Simulation summary

According to rev-vdW-DF2//r2SCAN+rVV10, the reaction Ru(EtCp)(dmpd) → C14H19Ru* + H* (by C-H scission; Ru(EtCp)(dmpd) = (2,4-dimethylpentadienyl)(ethylcyclopentadienyl)ruthenium) at a full inhibitor layer of butanethiol (bound by BuSH → C4H9S* + ½ H2; 6.1 per nm²), less one molecule per cell, on Cu (111), bare (1.48 nm² cell) (remark: not checked against measurements; an unconfirmed saddle) has an apparent activation energy relative to the separated reactants of 2.85 eV, an activation barrier from the adsorbed state of 3.39 eV and an increase in TS energy caused by the inhibitor, relative to the uninhibited surface, each at its best site of 2.52 eV.